Calculated properties

Formula & Space group & Functional & Remark & Result \\
\hline
MgTaAu$_2$ & P4/mmm & SevenNet-l3i5 (machine-learned potential) & - & isotropic shear modulus μ (Hill approximation) 13.51 GPa; E$_{Hill}$ 39.31 GPa; C$_{11}$ 149.1 GPa; C$_{12}$ 145.5 GPa; C$_{13}$ 135.6 GPa; C$_{33}$ 189.6 GPa \\
Cd$_2$Sn$_2$AsSb$_3$ & C2 & DFT (PBEsol) & - & isotropic shear modulus μ (Hill approximation) 19.28 GPa; E$_{Hill}$ 50.66 GPa; Poisson's ratio from the Hill-averaged bulk and shear moduli 0.314; v$_L$ (polycrystal) 3.515 km/s; transverse elastic wave velocity in the polycrystal 1.831 km/s; θ$_D$^el 191.0 K \\
Sn$_2$Ge$_2$Te$_7$Se & P1 & PET-MAD-S 1.6 (machine-learned potential) & - & isotropic shear modulus μ (Hill approximation) 8.96 GPa; E$_{Hill}$ 23.33 GPa; highest Γ-point phonon frequency of the simulation cell 267.2 cm-1; SnGeSe$_4$–SnGeTe$_4$ mixing energy (P-42c endmembers as reference) 2.365 meV per atom; Poisson's ratio from the Hill-averaged bulk and shear moduli 0.301; v$_L$ (polycrystal) 2.451 km/s \\
ScSn$_2$TaO$_6$ & Amm2 & PET-OMAD-S (machine-learned potential) & - & isotropic shear modulus μ (Hill approximation) 48.10 GPa; E$_{Hill}$ 126.3 GPa; Poisson's ratio from the Hill-averaged bulk and shear moduli 0.313; v$_L$ (polycrystal) 5.084 km/s; transverse elastic wave velocity in the polycrystal 2.651 km/s; θ$_D$^el 370.2 K \\
Na$_2$CdSbH & P4/mmm & PET-MAD-S 1.6 (machine-learned potential) & - & isotropic shear modulus μ (Hill approximation) 24.85 GPa; E$_{Hill}$ 60.94 GPa; C$_{11}$ 88.81 GPa; C$_{12}$ 6.30 GPa; C$_{13}$ 25.55 GPa; C$_{33}$ 47.35 GPa \\
Mo$_3$Nb$_3$Pt$_2$ & R32 & SevenNet-0 (machine-learned potential) & - & isotropic shear modulus μ (Hill approximation) 41.41 GPa; E$_{Hill}$ 117.2 GPa; C$_{11}$ 292.6 GPa; C$_{12}$ 200.0 GPa; C$_{13}$ 210.7 GPa; C$_{33}$ 251.6 GPa \\
TiTa$_2$Al$_4$ & I4/mmm & DFT (PBEsol) & - & isotropic shear modulus μ (Hill approximation) 90.26 GPa; E$_{Hill}$ 222.2 GPa; C$_{11}$ 225.7 GPa; C$_{12}$ 106.0 GPa; C$_{13}$ 78.91 GPa; C$_{33}$ 259.9 GPa \\
InGa3As2Sb2 & R3m & DFT (PBEsol) & - & isotropic shear modulus μ (Hill approximation) 30.18 GPa; E$_{Hill}$ 76.37 GPa; C$_{11}$ 97.51 GPa; C$_{12}$ 32.61 GPa; C$_{13}$ 28.58 GPa; C$_{33}$ 114.2 GPa \\
Ag$_3$Pt$_5$ & Amm2 & EAM (force field) & - & isotropic shear modulus μ (Hill approximation) 55.83 GPa; E$_{Hill}$ 154.3 GPa; Poisson's ratio from the Hill-averaged bulk and shear moduli 0.381; v$_L$ (polycrystal) 4.066 km/s; transverse elastic wave velocity in the polycrystal 1.780 km/s; θ$_D$^el 241.0 K \\
Nb2AlN & R-3m & SevenNet-0 (machine-learned potential) & doubtful: it relaxed to a cell whose proportions differ from the given one's by over 8% & isotropic shear modulus μ (Hill approximation) 42.62 GPa; E$_{Hill}$ 119.1 GPa; C$_{11}$ 230.7 GPa; C$_{12}$ 155.1 GPa; C$_{13}$ 169.9 GPa; C$_{33}$ 310.7 GPa \\
Sc$_4$B$_2$SbTe & P-6m2 & SevenNet-0 (machine-learned potential) & - & isotropic shear modulus μ (Hill approximation) 25.64 GPa; E$_{Hill}$ 68.51 GPa; C$_{11}$ 88.07 GPa; C$_{12}$ 53.83 GPa; C$_{13}$ 55.18 GPa; C$_{33}$ 132.7 GPa \\
Al4PNSb2 & P-4m2 & PET-OMat-S (machine-learned potential) & - & isotropic shear modulus μ (Hill approximation) 35.79 GPa; E$_{Hill}$ 92.16 GPa; C$_{11}$ 121.9 GPa; C$_{12}$ 44.33 GPa; C$_{13}$ 54.12 GPa; C$_{33}$ 102.3 GPa \\
In4GaP3Sb2 & Imm2 & PET-OMat-S (machine-learned potential) & - & isotropic shear modulus μ (Hill approximation) 25.99 GPa; E$_{Hill}$ 66.35 GPa; Poisson's ratio from the Hill-averaged bulk and shear moduli 0.276; empirical Vickers hardness estimate 3.925 GPa; v$_L$ (polycrystal) 4.118 km/s; transverse elastic wave velocity in the polycrystal 2.290 km/s \\
HfIn$_3$N$_4$ & Pm-3m & PET-OMAD-S (machine-learned potential) & - & isotropic shear modulus μ (Hill approximation) 93.46 GPa; E$_{Hill}$ 239.8 GPa; highest Γ-point phonon frequency of the simulation cell 476.1 cm-1; HfN–InN mixing energy (Fm-3m endmembers as reference) 97.36 meV per atom; Poisson's ratio from the Hill-averaged bulk and shear moduli 0.283; v$_L$ (polycrystal) 5.664 km/s \\
Li$_2$SrPbBi$_2$ & P-3m1 & DFT (PBEsol) & - & isotropic shear modulus μ (Hill approximation) 24.08 GPa; E$_{Hill}$ 58.70 GPa; C$_{11}$ 70.92 GPa; C$_{12}$ 17.93 GPa; C$_{13}$ 24.06 GPa; C$_{33}$ 44.40 GPa \\
ordered Mg$_{0.75}$Hg$_{0.25}$O & P-6m2 & DFT (PBEsol) & - & isotropic shear modulus μ (Hill approximation) 16.58 GPa; E$_{Hill}$ 47.47 GPa; C$_{11}$ 149.2 GPa; C$_{12}$ 144.9 GPa; C$_{13}$ 81.31 GPa; C$_{33}$ 146.4 GPa \\